Computed values

Crystal, Space group, Case, Theory, Remark, Result
Ga2TeSe4, I4/m, "+2% uniaxial strain along [001], other dimensions held", AM05, -, computed band gap 1.47 eV
ZnSc2HfO6, P-6m2, -, vdW-DF3-opt1, -, computed band gap 0.00 eV
VMoP2, P-6m2, -, HSE06, -, density of states within about 0.4 eV of the Fermi level 0.415 states/eV per atom
Al7P2As3Bi2, R3m, +0.8% biaxial strain in the (0001) plane, SG4, -, volume 24.4 Å³ per atom
Y3AuZn2Al3, P-62m, -, SevenNet-l3i5 (machine-learned potential), without LO-TO splitting, top optical phonon 245 cm⁻¹
CuFeNi4, Pmmm, -, PBEsol, -, energy of formation 0.00 eV per atom
Pt2Mo-type VNi2, Immm, -, PBEsol+DMFT, -, computed band gap 0.00 eV
LiFeSe2, R-3m, -, SevenNet-0 (machine-learned potential), -, energy relative to the I41/amd structure -44.89 meV/atom
BaPrAlO4, Fmm2, -, N12, doubtful: it relaxed to a cell whose proportions differ from the given one's by over 8%, volume 13.4 Å³ per atom
Y4AlIn3O12, P-1, -, evGW0@r²SCAN, -, computed band gap 5.08 eV
Hf3Cr2C4N, R3m, -, PBEsol, doubtful, net moment 0.06 μB per atom
HfAlS2, R-3m, -, PBEsol, -, bulk modulus 48 GPa